Simulation summary

With DFT (PBE), we obtain for monoclinic TaMoAs₂ (space group No. 11) an average distance from Ta to its 6 nearest neighbors of 2.674 Å.